Calculated properties

compound & symmetry & system & method & remark & result \\
\hline
Au3CdPb & P3m1 & -1.5% uniaxial strain along [11-20], other dimensions held & DFT (PBEsol) & - & mean distance to the nearest neighbour 2.799 Å; shortest distance from Pb to its first shell of neighbours 2.837 Å; longest distance from Pb to its first shell of neighbours 3.460 Å \\
1T'-TaTe2 & C2/m & -1.5% biaxial strain in the (001) plane, other dimensions held & LDA+SOC & - & density of states within about 0.2 eV of the Fermi level 0.381 states/eV per atom \\
TaTiSe4 & No. 164 & - & vdW-DF & doubtful: it includes the strain energy of another functional's geometry & energy of formation -0.83 eV/atom \\
Li2AuBi & F-43m & at 7.5 GPa & DFT (PBEsol) & - & density of states within about 0.2 eV of the Fermi level 0.107 states/eV per atom \\
MnAgBr2 & No. 160 & - & DFT (PBE) & - & density of states within about 0.2 eV of the Fermi level 0.444 states/eV per atom; mean Fermi velocity 1.635 10⁵ m/s; spin polarisation near the Fermi level -78.72 %; largest spin moment on one atom 3.910 μB \\
Fe2GaO4 & Imma & +1.2% biaxial strain in the (001) plane & MACE-MPA-0 (machine-learned potential) & - & energy relative to the unstrained cell 1.290 meV/atom; mean in-plane stress, positive in tension 1.496 GPa \\
FeMoPBi & No. 6 & - & PET-OMat-S (machine-learned potential) & - & volume 17.0 Å³/atom \\
ordered Mg2Ge0.5Sn0.5O4 & No. 10 & - & r2SCAN meta-GGA & - & energy of formation -2.52 eV/atom \\